Mo3Si (Pm-3n), Cr3Si-type structure, in tension along [100], other stresses relaxed
functional: r2SCAN meta-GGA
Cauchy stress at 15% tensile strain: 35.4 GPa
Cauchy stress at 17.5% tensile strain: 37.0 GPa

amorphous SiO2 with 4.1 OH/nm², band of the antisymmetric C-H stretch of CH3 bonded to N (the higher in wavenumber of 2 such; one mode per cell) at the reacting site after the step (O)2Hf(NEtMe)2* + H2O → (O)2Hf(NEtMe)(OH)* + HNEtMe (earlier: Hf(NEtMe)4 binds at O-H and loses NEtMe as HNEtMe, then the grafted group loses NEtMe as HNEtMe to another O-H), lateral cell size 1.5 nm²
functional: rev-vdW-DF2
remark: such values missed their lab check in r2SCAN+rVV10; one small patch, and a learned potential made the glass; the product may have lower forms
wave number (harmonic): 2998 1/cm

β-Si3N4(10-10) with 4.5 NH2 and 4.5 NH per nm², band of the scissor of NH2 bonded to Hf and Si (mixed with the scissor of NH2 bonded to Si; one mode per cell) at the reacting site after the step N-H* + HfCl4 → N-HfCl3* + HCl, 1.3 nm² cell
functional: r2SCAN+rVV10
remark: not checked against measurements; the product may have lower forms
IR band intensity per simulation cell (electric field along the surface normal): 21 km/mol

5-atom magnesium cluster on the (111) surface of iridium, most stable cluster geometry obtained, surface reaction not included
functional: r2SCAN+rVV10
remark: this method missed its lab check
energy per atom to break the cluster up completely into isolated adatoms on the surface: -0.14 eV
detachment energy of one atom to an isolated adatom: -0.17 eV
energy per metal atom referenced to the bulk phase of the metal: -1.04 eV
mean adsorption energy per atom relative to free atoms (positive = exothermic): 2.85 eV
splitting energy into 3-atom + 2-atom adsorbed clusters: -0.26 eV

the aqueous equilibrium [Hf(OH)4(H2O)2] + C7H6O3 ⇌ [Hf(C7H4O3)(OH)2(H2O)3] + H2O, ligand, in any protonation state: salicylate
functional: r2SCAN-D4/SMD//B3LYP-D4 with 12 explicit outer waters
remark: not checked against measurements, and ωB97M-V/SMD's mean absolute error on binding constants is 2.5 log units
log10(Keq) at T = 25 °C: 5.6

clean GaSb(110) surface, reaction AsH3(g) → AsH2* + H* (dissociative adsorption; AsH2 goes to the Ga atom and H to the Sb atom) at two bonded surface atoms (bare Ga and bare Sb), 1.58 nm² slab cell
functional: RPBE//r2SCAN+rVV10
remark: r2SCAN+rVV10 missed its lab check on barriers
activation barrier from the adsorbed state: 0.99 eV
ETS relative to separated reactants: 0.95 eV
reverse reaction barrier: 0.61 eV

the aqueous cleavage of the Y-O bond of YF2(H2O)-OY(OH)2(H2O) (a cluster model of Y2O3) by H2O2 (keeping its O-O bond), 3 further explicit waters, etchant at 1 mol/L, a path on which the metal first binds the new group
functional: r2SCAN-D4/SMD//B3LYP-D4
remark: this method missed its lab check; the metal has fewer neighbors than in many solids, so may react far more easily than its film; the metal may hold too few waters; ωB97M-V's barriers on metals are below measured ones; forms with a further bridge, which can be much lower, were left out
lg(k/s⁻¹) per bond from Eyring theory at 25 °C and c(etchant) = 1 mol/L: 6.4

amorphous In-Ga-Zn-O (In:Ga:Zn = 1:2:1), Ga atom (bonded to 4 O; 3.46 Å from the defect) at interstitial H (charge -1; as H on metal; nearest metals Zn at 1.6 Å, Zn at 1.8 Å, Zn at 2.9 Å, In at 3.3 Å and Ga at 3.5 Å)
functional: LAK on r2SCAN geometries
remark: such values missed their lab check; a learned potential made the glass; usually not the lowest form at this charge; includes a lasting rearrangement of the glass
⁷¹Ga quadrupolar coupling constant C_Q: 14.8 MHz

gaseous Cr(CO)4(NCMe)⁺, cation of: (acetonitrile)tetracarbonylchromium
functional: ωB97M-V//ωB97X-D3(BJ)
remark: a ground state's spin is unsure
spin multiplicity of the lowest electronic state: 4

amorphous In-Ga-Zn-O (In:Ga:Zn = 3:2:1), Ga atom (bonded to 4 O; 3.96 Å from the defect) at interstitial H (charge -1; as H on metal; nearest metals Zn at 1.6 Å, In at 1.9 Å, In at 2.8 Å, Ga at 3.1 Å and In at 3.4 Å)
functional: r2SCAN meta-GGA
remark: not checked against measurements; a learned potential made the glass; usually not the lowest form at this charge; includes a lasting rearrangement of the glass; without the cell's charged background, about 0.2 eV higher per unit of positive charge; with the core hole its sign may differ
Ga 1s binding energy shift in the initial-state approximation, relative to the Ga mean in the pristine film: -0.26 eV
Ga 1s BE shift (initial state only, same atom, defective minus pristine): -0.23 eV

pristine Rh(111) slab, band of the skeletal bend at C bonded to Ni, O and Rh (mixed with the antisymmetric Ni-C stretch of C bonded to Ni, O and Rh; the lower in wavenumber of 2 such; one mode per cell) at the reacting site after the step Ni(CO)4 → Ni(CO)3* + CO*, lateral cell size 1.0 nm²
functional: r2SCAN+rVV10
remark: not checked against measurements; the product may have lower forms
IR band intensity per simulation cell (electric field along the surface normal): 0.0 km/mol

Hf atom dissolved interstitially in amorphous Ni50Ta50, starting positions at the largest voids, after relaxation, mean over sites
functional: RPBE on r2SCAN geometries
remark: not checked against measurements; a learned potential made the glass; other atoms move most in some hops
transition-state solution energy for the easiest hop, relative to bulk hafnium: 1.95 eV

thermal ALD of PtSi on Si-terminated PtSi(011) (axes b < a < c) from Pt(CH3)2(cod), then SiH2Cl2, doses: 10 Pa for 2 s then 100 Pa for 10 s, with 5 s purges, cod: 1,5-cyclooctadiene
functional: a mean-field microkinetic model on rev-vdW-DF2 (worse than guessing on published processes)
remark: this model missed its lab check; growth from the precursor alone may be false; the model has no sink for the precursor's carbon, so any that stays limits growth; some by-products' volatility is assumed; saturation is unsure, as dense layers rebuild the surface; no growth of PtSi; that may be false, as this functional puts deposition too far uphill
net Pt growth per cycle at 200 °C: 0.00 atoms/nm²
net Si growth per cycle at 200 °C: 0.00 atoms/nm²

wurtzite ZnO(10-10) face after fluorination to 11.9 F atoms per nm², surface Zn atom (bonded to F and 2 O, and to Cl of the adsorbate; 1.0 Å below the adsorbate-free surface's top heavy atom) beside reacted SiCl4 (split into Cl3Si (on O) and Cl (on Zn)), coverage 0.75 × 10¹⁴ cm⁻²
functional: HSE06 ΔSCF on r2SCAN+rVV10 geometries
remark: its lab check passed, but had no case like this; the surface is metastable, as it has a lower form; other products may be lower
Zn 2p3/2 chemical shift referenced to the substrate's own Zn 2p3/2 line: 0.70 eV

iridium silicide (IrSi) (Pnma), Ag(i) migration, lattice parameters b < a < c
functional: r2SCAN meta-GGA
net atomic charge of Ag from Bader analysis, lowest-energy state: 0.05 e
magnetic moment of Ag in the lowest-energy state: 0 μ_B
relaxation volume Ω_rel of the lowest-energy state: 23.0 Å3
shortest Ag-Si distance in the lowest-energy state: 2.53 Å
shortest Ag-Ir distance in the lowest-energy state: 2.76 Å

bare TiSi2 (001) substrate (C54 phase), O atom (in C6O5W; bonded to C; O-C 1.14 Å) of reacted W(CO)6 (split into C6O5W (on Si and Ti) and O (on Si and Ti)), coverage 0.64 × 10¹⁴ cm⁻²
functional: r2SCAN+rVV10
remark: the thin slab distorts; the surface is metastable, as it has a lower form; other products may be lower
Δz above the uppermost heavy atom of the adsorbate-free surface: 3.7 Å

zinc-blende BN, O(N)-C(B) associate, charge 0, C3v symmetry, atom: the defect's O, with 3 B as neighbours
functional: r2SCAN meta-GGA
highest single-atom vibrational wavenumber with all other atoms frozen: 734 1/cm
Einstein-oscillator wavenumber ν̃_E for one atom vibrating along its second-stiffest axis in an otherwise rigid lattice: 732 1/cm
Einstein-oscillator wavenumber ν̃_E for one atom vibrating along its axis of smallest force constant in an otherwise rigid lattice: 619 1/cm

added Nb atom in a-SiN:H (H content 20 at.%), charge state q = 0, lowest-energy site per supercell, averaged over supercells
functional: r2SCAN meta-GGA
remark: this method missed its lab check; the glass is a bond-switching model
minimum interatomic distance to Nb: 1.83 Å

reaction SiH3N(CH3)2* → N(CH3)2* + SiH3* on Si-terminated tetragonal MoSi2(112) precovered with 3.6 (Cp) per nm², simulation cell of 1.65 nm² in the surface plane
functional: r2SCAN+rVV10//rev-vdW-DF2
remark: the same calculation in rev-vdW-DF2 missed its lab check on clean surfaces' barriers; the layer rearranges into a higher form than its reference, and a lower one may exist; the search may have missed a lower arrangement of the layer; it binds differently on the clean surface; the clean surface's cell may differ in width
transition-state destabilisation relative to the clean surface, both energies referenced to the gas (positive = less stable): 1.91 eV

amorphous In-Ga-Zn oxide (In:Ga:Zn = 5:1:6), Zn atom (bonded to 3 O at 1.82 to 2.06 Å), defect-free, quenched sample 5
functional: HSE06 on r2SCAN geometries
remark: such values missed their lab check; a learned potential made the glass; the sign means little, as η is near 1
⁶⁷Zn C_Q: 52.4 MHz

Ru2Al3 intermetallic (I4/mmm), one He atom captured by the Al monovacancy, lowest among symmetry-inequivalent Al sites, He coordinated by 9 Al + 5 Ru, incl. vacancy formation, μ(He) from gaseous He, μ(Al) from elemental Al
functional: r2SCAN+rVV10 on rescaled r2SCAN geometries
remark: not checked against measurements
dissolution energy neglecting zero-point vibrations: 5.03 eV
heat of solution with the ZPE correction calculated in r2SCAN: 5.12 eV

monoclinic HfO2 (P21/c), In on Hf's site next to Nb on Hf's site, net spin 0 μB at charge 0 and 1 μB at charge -1
functional: HISS
remark: the host also self-traps holes; such values missed their lab check
vertical optical emission energy, defect to valence band, charge -1 before capture: 3.39 eV
vertical photoionization energy for hole emission from charge state 0: 5.41 eV

Si(100)-(2×1), with one Cl on each dimer atom, etch step Cl2(g) → Cl (on the site's neighbour Si) + Cl (on the site's own Si), with the surface's Si-Si parted (the first reaction of Cl2 near the Si-Si back bond of (*O)(*Si)(*SiCl)SiCl; O inserted in one of its back bonds), 1.18 nm² cell
functional: r2SCAN+rVV10
change in the slab's outward dipole per simulation cell on going from the unreacted surface to the saddle point: -0.11 e Å
Hirshfeld charge on the reacting Si atom at the transition state: 0.26 e
outward dipole moment of the cell with the products adsorbed, relative to the unreacted surface: 0.03 e Å

silicon (space group Fd-3m) with a substitutional vanadium concentration of 1.5×10²¹ atoms/cm³ (3.12 at.%), ordered array of charge-neutral dopants, undoped r2SCAN cell parameters, dopant point group -43m
functional: r2SCAN meta-GGA
remark: not checked against measurements
average distance from V to its nearest neighbors: 2.465 Å
distance of V from the ideal lattice position: 0.00 Å
net magnetic moment per dopant: 2.94 μ_B
average distance from the original host atom to its nearest neighbors before substitution: 2.357 Å